| Formula | Space group | Case | Theory | Remark | Result |
|---|---|---|---|---|---|
| F/V_C-graphene (one F atom, single vacancy, free-standing sheet) | - | at its landing spot on the sheet | HSE06-D3(BJ) on r²SCAN+rVV10 geometries | - | magnetic moment from the integrated net spin density 1 Bohr magnetons |
| the reaction Mo(NH)I3* → Mo(NH)I2* + I* on Mo/N-terminated β-Mo2N(001) | - | - | harmonic transition-state theory on RPBE//rev-vdW-DF2 | the program warned about an electronic state | log10(k_f/s⁻¹) at 200 °C 12.0; log10(k_f/s⁻¹) at 300 °C 12.1; log10(k_f/s⁻¹) at 400 °C 12.1; log10 of the reverse rate coefficient in s⁻¹ per surface site at 300 °C, for unit coverages of the reacting species 7.3 |
| Si(100)-(2×1), with one Br on each dimer atom | - | etch step (*Si)SiBr3 + *Si-Br → *Si-*Si + SiBr4(g), where the two that stay were already bonded before the step (SiBr4 leaving, with a neighbour's Br; once the site has reacted with 2 HBr), 1.18 nm² cell | RPBE//r²SCAN+rVV10 | r2SCAN+rVV10 missed its lab check on barriers; includes the strain of a crowded layer; its electronic state is in doubt | activation energy -0.10 eV; E_a,rev (from the adsorbed products) 1.35 eV; highest overall barrier between any state and a later state, with the desorption step counted 0.00 eV |
| amorphous InGaZnO₄ cooled from the melt at 270 K/ps | - | O atom (bonded to 1 In and 2 Ga; 3.67 Å from the defect) at an O vacancy (charge 0; the missing O was bonded to 1 Ga and 2 Zn; nearest metals Ga at 1.5 Å, Zn at 1.7 Å, Zn at 1.9 Å, Ga at 2.7 Å and Ga at 2.7 Å) | DFT (r2SCAN) | such values missed their lab check; a learned potential made the glass; includes a lasting rearrangement of the glass | C_Q(¹⁷O) 5.67 MHz; quadrupole asymmetry parameter η 0.61 |
| [CH3][N]1[Si]2[N]([CH3])[C]12[CH3] adsorbed on Ir(111) | - | - | rev-vdW-DF2 | - | net Bader charge of the adsorbate 1.27 e; ΔΦ (after minus before adsorption) at one adsorbate per 1.03 nm² -2.17 eV; top harmonic vibrational frequency of the adsorbed species 3057 cm^-1 |
| Hf adatom on free-standing monolayer 2H-WSe₂ | - | - | dielectric-dependent range-separated hybrid r²SCAN | - | stable defect charge q (E_F = midgap) 1 e; highest thermodynamically stable charge state 1 e; minimum stable charge state -1 e |
| cubic YB₆ | Pm-3m | structure optimized with r2SCAN | r²SCAN + SOC + Boltzmann transport with a constant mean free path | the same calculation in r2SCAN missed its lab check | low-field ordinary Hall constant at 295 K (positive if hole-like) -2.29 ×10⁻¹⁰ m³/C |
| wurtzite ZnO | P63mc | Pt on Zn's site, charge +1, spin 1/2, about Cs symmetry | PBEsol on HSE06 geometries | - | total spin-up minus spin-down population of the O atoms 0.43 electrons; total spin-up minus spin-down population of the Pt atoms 0.46 electrons; total spin-up minus spin-down population of the Zn atoms 0.12 electrons |
| unsupported (001) thin film of I41/amd anatase TiO₂ with a thickness of 6 metal-atom layers | - | 2×2 supercell, 3 × (NH substituted for O) per 57 Å² cell on each surface | r²SCAN+rVV10 | not checked against measurements | diagonal component of the surface stress tensor along the 7.55 Å cell edge (tension positive) -1.69 N/m; surface stress ⊥ 7.55 Å cell edge (+ tensile, − compressive) 5.96 N/m; absolute value of the shear surface stress τ_xy with x parallel to the 7.55 Å lattice vector 0.06 N/m |
| amorphous GaZnO_x (Ga/Zn = 5/1) | - | O atom (bonded to 3 Ga at 1.86 to 1.87 Å), undefected host, quenched structure no. 1 | HSE06 on r²SCAN geometries | such values missed their lab check; a learned potential made the glass | C_Q(¹⁷O) 5.95 MHz |
| SiO₂ (amorphous, OH surface density 4.1/nm²) | - | etch step (*O)2SiF2 + H(g) → (*O)SiF2• + *OH (H• breaking the Si-O back bond, from the O side; once the site has reacted with 1 HF), initial bond lengths of one Si at the site: Si–F 1.57, 1.58 Å and Si–O 1.60, 1.61 Å, 1.61 Å bond cleaved, 1.45 nm² cell | r²SCAN+rVV10 | one patch of a glass that a learned potential made; one site of one small amorphous model; the surface is metastable, as it has a lower form | change in the slab's outward dipole per simulation cell from the unreacted surface to the products before desorption -0.25 e Å |
| aqueous cleavage of the Si-C bond of Si(OH)3-CH=CH2 (a cluster model of a low-k film, as made or after a plasma) by water | - | 3 additional explicit water molecules, pure water, direct pathway without an adduct | PBE0-D3(BJ)/SMD//B3LYP-D4 | this method missed its lab check; the change with temperature is unreliable; a lower path may exist | log10 of the Eyring rate constant per bond (s⁻¹) in pure water at 80 °C -12.1; log10 of the Eyring rate constant per bond (s⁻¹) in pure water at 160 °C -9.1 |